Simulation summary

| compound | space group | method | B_0 [GPa] |
|---|---|---|---|
| orthorhombic CdGePAs | I212121, No. 24 | r2SCAN meta-GGA | 67 |
| tetragonal RhCo8 | I4/mmm, No. 139 | SevenNet-0 (machine-learned potential) | 193 |